Task: estimate the DFT (r2SCAN) result for Ba3Mn4Ni2P6 in Fmmm, #69.
Answer: highest magnetic moment on any atom 3.38 Bohr magnetons, μ_0M_s 0.00 T, magnitude of the spin polarization at the Fermi level 0.0 % and magnetic energy difference ΔE = E_other − EFM (lowest-energy other order) -222 meV per magnetic atom

Task: estimate the DFT (r2SCAN) result for BaCrPa2CN4 in Immm, #71.
Answer: formation energy per atom -1.25 eV per atom

Task: estimate the a fit to the RPA's screening (on r2SCAN's bands) result for Hg2As2PI in C2/c, #15.
Answer: reciprocal screening length 1.22 Å⁻¹

Q: What does DFT (r2SCAN) give for KMn3O6 in P2/m, #10?
A: The formation energy per atom is -2.03 eV per atom.

Task: estimate the r2SCAN+U result for TaVF7 in R3 (remark: the magnetic order is undecided).
Answer: magnetization M 0.33 μB/atom

Q: What does r2SCAN+rVV10 give for AcMg2InSe5 in Cmc2_1, #36?
A: The magnetization M is 0.00 μB/atom.

Task: estimate the r2SCAN+U result for MgFe2F6 in P1, #1.
Answer: cell volume per atom 11.7 Å3/atom

Task: estimate the DFT-PBE result for Sc2NiB2 in Pmmm.
Answer: cell volume per atom 12.4 Å3/atom

Task: estimate the DFT-PBE result for Gd3CHSe2 in R3m, #160.
Answer: computed band gap 0.27 eV

Task: estimate the r2SCAN+rVV10 result for Cu3InSnSe5 in Cm, #8.
Answer: formation energy per atom -0.39 eV per atom

Q: What does DD-r2SCANH with spin-orbit coupling give for KNa2Be3Sb3 in P-62m, #189?
A: The computed band gap is 1.06 eV.

Task: estimate the G0W0@r2SCAN result for K2BeICl3 in P2_1, #4.
Answer: computed minimum direct gap minus fundamental gap from G0W0, excluding exciton binding 0.02 eV